- Σ3 (111)[1-10] symmetric tilt grain boundary of CsCl-structured RuAl with substitutional Ta on Ru sites, number of solute atoms per unit GB area = 1.62 nm⁻²: PBEsol (remark: not checked against measurements) segregation energy relative to the equivalent site in bulk RuAl (negative if bound), most stable site -0.51 eV